Calculated properties

grain-boundary Mg in fcc Cu (Σ17 symmetric tilt, (410) plane, [001] axis), one solute atom per 0.79 nm² by r2SCAN (remark: not checked against measurements) => ΔE_seg,FS from substitutional bulk Cu, solute in as-cleaved position, negative if bound -0.81 eV
Mn at the Cu(111)/Al-terminated wurtzite AlN(0001) coincidence interface, one solute atom per 0.72 nm², matched at 13:9 surface cells, rotated by 13.9°, AlN strained by -2.2% and -2.2% by r2SCAN (remark: not checked against measurements; an idealized interface, with no sites tried inside the AlN; the host has moments that may be an artifact; the conductor would break within itself first) => fracture-surface segregation energy of a solute in Cu, from a bulk substitutional site to the Cu fracture surface, negative if bound -0.11 eV
Ni dopant at the coincident-lattice interphase boundary between Cu(111) and body-centred cubic Ta(110), one solute atom per 0.78 nm², matched at 14:10 surface cells, rotated by 10.2°, Ta strained by 3.1% and -2.7% by r2SCAN (remark: not checked against measurements; an idealized interface, with no sites tried inside the Ta; the conductor would break within itself first) => energy change on moving the solute from a substitutional site in bulk copper to the tantalum fracture surface (negative if bound) -0.24 eV
interfacial Sn in the Cu(111)/TaN(111) coincidence cell (rocksalt TaN terminated by Ta), one solute atom per 0.72 nm², matched at 13:9 surface cells, rotated by 13.9°, TaN strained by -2.3% and -2.3% by r2SCAN (remark: not checked against measurements; an idealized interface, with no sites tried inside the TaN; the partner has distorted; the conductor would break within itself first) => fracture-surface segregation energy of a solute in Cu, from a bulk substitutional site to the Cu fracture surface, negative if bound -1.51 eV
Cl at the coincidence interface of Cu(001) with TiN(001), one solute atom per 0.83 nm², matched at 13:9 surface cells, rotated by 33.7°, TiN strained by 1.5% and 1.5% by r2SCAN (remark: not checked against measurements; an idealized interface, with no sites tried inside the TiN; a lower, rearranged form on a fracture surface isn't counted; a lower, rearranged form isn't counted) => fracture-surface segregation energy of a solute in Cu, from a bulk substitutional site to the Cu fracture surface, negative if bound -3.99 eV
interfacial Mg in the Cu(111)/SiO₂(0001) coincidence interface (crystalline SiO₂, α-quartz structure, O-terminated), one solute atom per 0.66 nm², matched at 4:1 surface cells, rotated by 0°, SiO2 strained by 2.8% and 2.8% by r2SCAN (remark: not checked against measurements; an idealized interface, with no sites tried inside the SiO2; the conductor would break within itself first; the bare oxygen-rich face may have a lower form) => fracture-surface segregation energy of a solute in Cu, from a bulk substitutional site to the Cu fracture surface, negative if bound -0.94 eV
Al solute at the Cu(111)∥BLG coincidence-lattice interface, one solute atom per 0.66 nm², matched at 12:13 surface cells, rotated by 16.1°, graphene strained by -1.5% and -1.5% by r2SCAN+rVV10 (remark: not checked against measurements; an idealized interface, with no sites tried inside the graphene) => fracture-surface segregation energy of a solute in Cu, from a bulk substitutional site to the Cu fracture surface, negative if bound -0.22 eV
Ta at the coincidence heterointerface of Cu(111) on Si-terminated 3C-SiC(111), one solute atom per 0.72 nm², matched at 13:9 surface cells, rotated by 13.9°, SiC strained by -1.4% and -1.4% by r2SCAN (remark: not checked against measurements; an idealized interface, with no sites tried inside the SiC; the conductor would break within itself first; includes a transfer of charge that parted faces wouldn't have) => surface segregation energy, substitutional solute in bulk Cu to the SiC fracture surface, negative if bound 0.29 eV
Cl at the Cu(111)/α-Al₂O₃(0001) coincidence interface with Al-terminated α-Al₂O₃, one solute atom per 0.72 nm², matched at 13:4 surface cells, rotated by 13.9°, Al2O3 strained by -4.2% and -4.2% by r2SCAN (remark: not checked against measurements; an idealized interface, with no sites tried inside the Al2O3; the cell's two interfaces act on each other across the thin layer; the fracture surfaces are metastable) => fracture-surface segregation energy of a solute in Cu, from a bulk substitutional site to the Cu fracture surface, negative if bound -5.44 eV
Mg at the coincidence boundary between Cu (111) and Ti (0001), one solute atom per 0.66 nm², matched at 4:3 surface cells, rotated by 30°, Ti strained by -0.6% and -0.6% by r2SCAN (remark: not checked against measurements; an idealized interface, with no sites tried inside the Ti; the conductor would break within itself first) => energy change on moving the solute from a substitutional site in bulk copper to the titanium fracture surface (negative if bound) -0.34 eV
In at the coincidence boundary between Cu (111) and Ru (0001), one solute atom per 0.72 nm², matched at 13:12 surface cells, rotated by 16.1°, Ru strained by -2.7% and -2.7% by r2SCAN (remark: not checked against measurements; an idealized interface, with no sites tried inside the Ru; the conductor would break within itself first) => fracture-surface segregation energy of a solute in Cu, from a bulk substitutional site to the Cu fracture surface, negative if bound -1.23 eV
manganese at the commensurate interface between Cu(111) and the Ta-terminated (0001) surface of trigonal Ta₂N, one solute atom per 0.72 nm², matched at 13:9 surface cells, rotated by 13.9°, Ta2N strained by -1.2% and -1.2% by r2SCAN (remark: not checked against measurements; an idealized interface, with no sites tried inside the Ta2N; the conductor would break within itself first) => surface segregation energy, substitutional solute in bulk Cu to the Ta₂N fracture surface, negative if bound 0.12 eV
Mg at the coincidence interface of Cu(111) with β-Si3N4(0001), one solute atom per 0.50 nm², matched at 9:1 surface cells, rotated by 0°, Si3N4 strained by -0.3% and -0.3% by r2SCAN (remark: not checked against measurements; an idealized interface, with no sites tried inside the Si3N4; the conductor would break within itself first; the fracture surfaces are metastable) => fracture-surface segregation energy of a solute in Cu, from a bulk substitutional site to the Cu fracture surface, negative if bound -0.84 eV